| Compound | Symmetry | Case | Theory | Remark | Result |
|---|---|---|---|---|---|
| t-ZrO2:La (P42/nmc) with 12.5% La on the cation sublattice and 3.12% charge-compensating V_O on the O sublattice | - | in-plane lattice fixed to the polar phase's (001) plane at 0% biaxial strain, most stable orientation of this phase, one Zr28La4O62 special quasirandom structure | HSE06 on r2SCAN+rVV10 geometries | not checked against measurements; the polar phase is strongly distorted | energy of the highest filled state with respect to the polar Pca2_1 film's, with the anions as the alignment reference -0.17 eV; conduction-band-minimum shift from the polar Pca21 film's value, anion-aligned 0.14 eV |
| β-Ga2O3:Nb (C2/m, [Nb] = 6.3×10²⁰ cm⁻³, on 1.67% of Ga sites) | - | dopants: neutral and periodic, site neighbors: 6 O, lattice: undoped r2SCAN, site symmetry: m, SOC: off | r²SCAN | not checked against measurements; dopant states pin the Fermi level, so the carrier count is an estimate | host-core-aligned shift of the valence band maximum (VBM) with doping -0.029 eV; spectral weight retained by the valence band edge 97 %; percentage contribution of niobium to the valence band maximum (VBM) 0.0 %; difference in valence band edge energy between spin channels (minority minus majority) 0.002 eV; doping-induced conduction band edge shift (aligned at the host cores) 0.027 eV; Bloch character retained by the conduction band edge 95 % |
| the gas-phase ligand exchange Cu(acac)2 + Si2H6 → CuH(acac) + CH3C(O)CHC(CH3)OSiH2SiH3 | - | acac: acetylacetonate | transition-state theory with Eckart tunneling on PBE0-D3(BJ)//ωB97X-D3(BJ) | not checked against measurements; a lower saddle may exist | decadic logarithm of the reaction rate constant in cm³ per molecule per second at 100 °C in the high-pressure limit -26.1; decadic logarithm of the reaction rate constant in cm³ per molecule per second at 200 °C in the high-pressure limit -23.8; decadic logarithm of the reaction rate constant in cm³ per molecule per second at 300 °C in the high-pressure limit -22.2; decadic logarithm of the reaction rate constant in cm³ per molecule per second at 400 °C in the high-pressure limit -21.1 |
| CH3O on O/Ir(111) at an O precoverage of 9.7 atoms/nm² | - | cell cross-section 1.03 nm^2 | rev-vdW-DF2 | the layer rearranges into a higher form than its reference, and a lower one may exist; the search may have missed a lower arrangement of the layer | adsorbate net charge from Bader charge analysis -0.29 e; work-function difference between the surface with and without the adsorbate -0.33 eV; upper end of the adsorbate's harmonic vibrational spectrum 2979 cm^-1 |
| Si(111) capped by a monolayer of Cl, one on each topmost Si | - | etch step (*Si)2SiCl2 + F(g) → (*Si)SiCl2F + *Si• (F• breaking the Si-Si back bond; once the site has reacted with 1 Cl2), 1.15 nm^2 surface supercell | r2SCAN+rVV10 | this method missed its lab check on barriers; an adsorbed atom starts beneath the surface; includes the strain of a crowded layer; no saddle was found; semilocal DFT tends to lower or remove radicals' barriers; the barrier from the intact adsorbed state is unknown | activation barrier relative to the initial state 0.00 eV |
| near-interface V_Si at the polar faces of 4H-SiC under nitrided SiO2 | - | 6.4 Å into the 4H-SiC from interface 2, the C face, (000-1), of 4H-SiC against nitrided SiO2, at a site bonded to 4 C | HSE | one site in one model; this method missed its lab check | fixed-geometry -2 → -3 level above the valence-band edge of 4H-SiC 3.06 eV; energy gained by relaxing the defect in charge state -3 from the geometry of charge state -2 0.35 eV; fixed-geometry -3 → -2 level above the valence-band edge of 4H-SiC 2.37 eV; energy gained by relaxing the defect in charge state -2 from the geometry of charge state -3 0.34 eV; mass-weighted displacement ΔQ between charge states -2 and -3 0.9 amu^½ Å |
| diamond-cubic Ge | Fd-3m | Bi on Ge's site next to a vacancy of Ge, at the measured lattice, charge 0, spin 1/2, about Cs symmetry, nucleus: Ge with 4 Ge at 2.45 to 2.46 Å, 4.18 Å from the atom with the most spin, mean of 2 alike | PBEsol on HSE06 geometries | probably depends on the cell's size; sensitive to the k-mesh | spin-up minus spin-down electron count in the atom's Voronoi cell 0.025 electrons |
| non-crystalline Ga2O3 | - | Ga atom (neighbours O at 1.86, 1.96, 1.97, 1.97 and 2.01 Å; nearest metal Ga at 3.04 Å; 4.2 Å from the defect) at an O vacancy holding one H (charge 0; as H on metal; the missing O was bonded to 4 Ga; nearest metals Ga at 1.7 Å, Ga at 2.2 Å, Ga at 2.2 Å, Ga at 2.3 Å and Ga at 3.4 Å) | r²SCAN | a learned potential made the glass; this form is never the stable one in HSE06 | l = 0 component of the spin population in the atom's PAW augmentation sphere 0.005 electrons; spin-up minus spin-down p occupancy of the atom's PAW sphere 0.003 electrons; d contribution to the atomic spin moment inside the PAW sphere 0.001 electrons |
| amorphous In-Zn oxide (In:Zn = 1:2) | - | O atom (bonded to 2 In and 2 Zn; 3.90 Å from the defect) at interstitial H (charge -1; as a hydroxyl; nearest metals Zn at 2.3 Å, Zn at 2.5 Å, In at 2.6 Å, In at 2.6 Å and In at 2.8 Å) | r²SCAN | not checked against measurements; a learned potential made the glass; it may ionize in a larger cell; metals trap two of the electrons, and in HSE06 such forms are almost never as stable as charge +1; includes a lasting rearrangement of the glass; without the cell's charged background, about 0.2 eV higher per unit of positive charge; with the core hole its sign may differ | initial-state chemical shift of the O 1s binding energy from its mean in the defect-free film -0.21 eV; initial-state chemical shift of the O 1s XPS binding energy from the same atom's defect-free value -0.12 eV |
| W | #223 | Au(W) center, lowest-energy inequivalent site | PBEsol on r2SCAN geometries | not checked against measurements | solution energy of Au relative to bulk Au 1.04 eV |
| [Cu(Me-amd)]2/(CH3)2NNH2 thermal ALD of Cu on Cu(111) | - | doses: 10 Pa for 2 s then 100 Pa for 10 s, with 5 s purges, Me-amd: N,N'-dimethylacetamidinate | a mean-field microkinetic model on RPBE//rev-vdW-DF2 (worse than guessing on published processes) | this model missed its lab check; the precursor already loosens a ligand as it lands; the model has no sink for the precursor's carbon, so any that stays limits growth; no growth of Cu; that may be false, as this functional puts deposition too far uphill | net per-cycle Cu growth at 100 °C 0.00 atoms/nm²; net per-cycle Cu growth at 200 °C 0.00 atoms/nm²; net per-cycle Cu growth at 300 °C 0.00 atoms/nm²; net per-cycle Cu growth at 400 °C 0.12 atoms/nm² |
| amorphous In-Ga oxide (In:Ga = 2:1) | - | In atom (bonded to 6 O; 2.85 Å from the defect) at interstitial H (charge -1; as H on metal; nearest metals Ga at 1.6 Å, In at 2.5 Å, In at 2.8 Å, In at 3.0 Å and Ga at 3.2 Å) | HSE06 on r2SCAN geometries | such values missed their lab check, which had only other elements; a learned potential made the glass; usually not the lowest form at this charge | C_Q(¹¹⁵In) 301 MHz |
| adsorbate-free Pt(111) surface | - | ordered monolayer of the alcohol C18H38O (R-OH → RO* + ½ H2, R = octadecyl), surface density 3.75 molecules per nm², 1 in each cell | optB88-vdW on rev-vdW-DF2 geometries | this kind of calculation missed its lab check; such changes were mostly too negative; noisy by about 0.05 eV | coating-induced work function change -1.06 eV |
| ordered GeSe0.25S0.75 | #2 | N(S) center, ordered-alloy cell, site 2i, Ge coordination number 3, mean interatomic distance to these Ge atoms 2.44 Å | r2SCAN+rVV10 | - | Bader charge on N for defect charge state q = -1 -1.55 e |
| polar orthorhombic HfO2 with Ti substituting for 6.25% of the cations | - | ε = +1% (biaxial), (001) film, Hf30Ti2O64 SQS supercell, uniform P reversal, oxygen moving across the cation planes via a Pbcm structure | LDA | the same calculation in r2SCAN+rVV10 missed its lab check; real films switch at far lower fields | ideal coercive field from the steepest point of the switching energy profile, forward 17.3 MV/cm; intrinsic Ec from the steepest slope of the path (backward) 17.0 MV/cm |
| V_As near the Al0.25Ga0.75As/GaAs(001) interface, with the Al0.25Ga0.75As pseudomorphic | - | 2.1 Å deep in Al0.25Ga0.75As from interface 1, site coordinated by 1 Al and 3 Ga | HSE | one site in one model; a metastable level; this method missed its lab check | Fermi level position above the GaAs VBM where the stable charge state changes between +3 and +2 0.03 eV; E_CBM(GaAs) − ε(+3/+2) 1.22 eV; Fermi level position above the Al0.25Ga0.75As VBM where the stable charge state changes between +3 and +2 0.17 eV; E_CBM(Al0.25Ga0.75As) − ε(+3/+2) 1.41 eV; Fermi level position above the GaAs VBM where the stable charge state changes between +1 and 0 0.68 eV; E_CBM(GaAs) − ε(+1/0) 0.57 eV |
| adsorbate-free β-Si3N4(0001) | - | Pt atom (bonded to 5 C, and to N of the surface) of intact adsorbed Pt(MeCp)Me3, adsorbed at a surface density of 0.67 × 10¹⁴ per cm² | PBEsol ΔSCF on r2SCAN+rVV10 geometries | its lab check passed, but had no case like this; the surface is metastable, as it has a lower form; partly dissociated, with a bond stretched by over 18%; its calibration, in a metal, may not carry over; at best metastable, as a reacted form is lower; less sure for a transition metal in a compound | Pt 4f7/2 core-level binding energy (CLBE, from the surface's pre-adsorption vacuum level, aligned to one measured peak) 79.25 eV |
| 4H-SiC | #186 | Mg(Si)–B(Si) pair, 4H polytype, charge -2, C1 symmetry, local vibrational mode: the 2nd highest of 3, in a phonon gap | r²SCAN | - | fraction of the mode's kinetic energy on a C atom 1.77 Å from the defect's B atom 0.31; fraction of the mode's kinetic energy on a C atom 1.76 Å from the defect's B atom 0.31; fraction of the mode's kinetic energy localized on the defect's B atom 0.10 |
| aniline adsorbed on bare tetragonal W2N(001), of the β-Mo2N type | - | coverage 0.68 per nm², intact | vdW-DF2 | the same calculation in r2SCAN+rVV10 missed its lab check; the surface is metastable, as it has a lower form | adsorption energy, negative when adsorption is favourable -1.74 eV |
| amorphous Zn2SiO4 | - | reaction Si-O + H2 → Si-H + H-O of one molecule with one Si-O bond, at one 1.61 Å bond picked as typical, with the attacked Si bonded to 4 O, and the leaving O to 1 Si and 2 Zn at angles of 118° and 148° to the bond, at the transition state | r2SCAN+rVV10 | a learned potential made the glass; other bonds change too; reducing the cations instead may be far more favourable; the highest of 2 saddles; the attacked bond doesn't fully break; a higher saddle may lie on the way | Si–O distance for the scissile bond (attacked to departing atom) 1.85 Å; r(Si_attacked–H_mol) for the molecule's attacking atom 1.63 Å; H–H separation between the attacking and transferring atoms of the molecule 2.12 Å; leaving O–transferred H separation 0.98 Å |
| dissociation of adsorbed RhH(CO)4 into adsorbed Rh(CO)4 and H on Rh(111) | - | - | harmonic transition-state theory on optB88-vdW//rev-vdW-DF2 | the same calculation in rev-vdW-DF2 missed its lab check on barriers; a ligand is bound by another atom than usual; it probably has a faster way to split | log10 of the reverse reaction rate per site in s⁻¹ at unit coverages and 300 °C 6.2 |
| amorphous SiO2 with 4.1 F per nm² | - | etch step (*O)SiF3 + CF3(g) → *OCF3 + SiF3(g) (CF3• breaking the last Si-O back bond, from the O side; once the site has reacted with 1 HF), at a site where one Si atom starts bonded to F at 1.56, F at 1.56, F at 1.57, O at 1.60 Å, 1.45 nm² cell | RPBE//r2SCAN+rVV10 | r2SCAN+rVV10 missed its lab check on barriers; one patch of a glass that a learned potential made; one site of one small amorphous model; semilocal DFT tends to lower or remove radicals' barriers; the surface is metastable, as it has a lower form | intrinsic activation energy (relative to the adsorbed reactant) 2.22 eV; relative energy of the transition state, with the separated reactants as zero 2.51 eV; reverse barrier from the adsorbed products 0.52 eV |
| amorphous Hf0.5Zr0.5O2 on amorphous SiO2 | - | O atom (bonded to 2 Hf at 2.05 to 2.21 Å and 2 Zr at 2.14 to 2.83 Å; 4.9 Å from the defect's centre; 2.8 Å into the amorphous Hf0.5Zr0.5O2 from the interface) at an O vacancy (charge +2; 5.6 Å into the amorphous Hf0.5Zr0.5O2 from the interface) in a stack | HSE06 ΔSCF | atoms' shifts narrowly missed their lab check; one small model of the interface; includes a wider rearrangement of the stack | O 1s XPS peak shift toward higher binding energy from the average position inside the amorphous Hf0.5Zr0.5O2 before the defect is introduced 0.10 eV |
| gaseous OsOF | - | name: fluorooxoosmium | G0W0@ωB97X-D3(BJ)//ωB97X-D3(BJ) | not checked against measurements | vertical ionization energy from occupied level 7 (counted from the HOMO, degenerate levels as one) 17.7 eV; vertical ionization energy from occupied level 8 (counted from the HOMO, degenerate levels as one) 30.2 eV; vertical ionization energy from occupied level 9 (counted from the HOMO, degenerate levels as one) 36.7 eV |